Within r2SCAN+SOC, the (11-20) surface of PdAuSnSb [P3m1] (8.4 Å film) (remark: doubtful: it includes the strain energy of another functional's geometry) is found to have a surface energy of 0.8 J/m2.

Within HSE06 hybrid DFT, a neutral Hf-on-Zr antisite defect (HfZr) in tetragonal HfZrGe₂As₂ [P4mm, no. 99] (24-atom supercell) is found to have a density of states within about 0.4 eV of the Fermi level of 0.264 states/eV per atom.

Within HSE06 hybrid DFT, a neutral Al-on-As antisite defect (AlAs) in orthorhombic Ga₃AlAs₂Sb₂ [Cmm2, no. 35] (32-atom supercell) is found to have a calculated gap between filled and empty levels of 0.000 eV and a calculated widest gap near the Fermi level of 0.214 eV.

A neutral vacant S site (VS) (next to 2 Ta and 1 W) in orthorhombic TaWS₄ [Pmmn, no. 59] (24-atom supercell, referenced to the pure elements) was studied in r2SCAN+SOC (remark: doubtful: it includes the strain energy of another functional's geometry), where its formation energy equals 3.1 eV.

Within DFT (PBEsol), In replacing Pd (InPd) in hexagonal LaPt₄Pd [P6̄m2, no. 187] (sublattice concentration 1/6) is found to have a density of states within about 0.4 eV of the Fermi level of 0.661 states/eV per atom.

Within HSE06 hybrid DFT, the (010) surface of MoAs2 [Cmc21] (11.7 Å film) is found to have a calculated band gap of 0.0 eV. When bulk MoAs2 (C2/m) is measured, the band gap is 0 eV (a metal, no gap).

Sn substituting for Al (2-fold site) in BaMn2Al9 [P6/mmm] (3.7% Sn) was studied in HSE06 hybrid DFT, where its density of states within about 0.4 eV of the Fermi level equals 0.256 states/eV per atom, its spin polarisation near the Fermi level equals -38.93 %, its net spin moment of the cell equals 11.83 μB and its largest spin moment on one atom equals 2.817 μB.

Within HSE06 hybrid DFT, Pt replacing Ir (PtIr) in cubic CrFe₄Ir [F4̄3m, no. 216] (sublattice concentration 1/4) is found to have a substitution energy of -0.9 eV.

Within SG4, hexagonal MgScGa [P6̄2m, no. 189] is found to have a density of states within about 0.2 eV of the Fermi level of 0.274 states/eV per atom.

Within r2SCAN meta-GGA, Al replacing B (AlB) in tetragonal La₂RhNiB₂N₂ [P4̄m2, no. 115] (doped with 25% aluminum) is found to have a lattice constant a of 3.809 Å, a lattice constant c of 7.887 Å, a mean distance from the doped site to its nearest neighbour of 1.846 Å and a change in volume per atom of 6.158 %.

A (110) slab of tetragonal Cd₄SnS₅ [I4/mmm, no. 139] (film thickness 10.9 Å) was studied in SOGGA, where its density of states within about 0.2 eV of the Fermi level equals 0.096 states/eV per atom.

A neutral vanadium-on-Te antisite defect (next to 3 Mn) in a sheet of VMn₃Te₈ (36-atom supercell, referenced to the pure elements) was studied in HSE06 hybrid DFT (remark: doubtful: it includes the strain energy of another functional's geometry), where its formation energy equals 0.8 eV.